Simulation summary

Q: What does DFT-PBE give for a neutral vacancy on the molybdenum sublattice (site 3 of 3) in WMo3STe7 (space group P3m1, #156) (periodic cell with 36 atoms)?
A: The computed E_LUMO − E_HOMO is 0.000 eV.

Q: What does DFT-PBEsol give for a neutral Ge interstitial in beta-Ge3N4 (space group P63/m) (42-atom cell) (remark: doubtful: the moment doesn't fit the electron count, so bands are partly filled on this k-mesh)?
A: The computed largest gap near EF is 2.158 eV and the computed E_LUMO − E_HOMO is 0.000 eV.